First-principles data

| formula | symmetry | theory | remark | result |
|---|---|---|---|---|
| BaCu<sub>4</sub>Sb<sub>2</sub> | #166 | PET-MAD-S 1.6 (machine-learned potential) | - | E<sub>f</sub> -0.32 eV atom⁻¹ |
| NbV<sub>4</sub>Co | #216 | r2SCAN | doubtful; without LO-TO splitting | top zone-centre optical mode 410 cm-1 |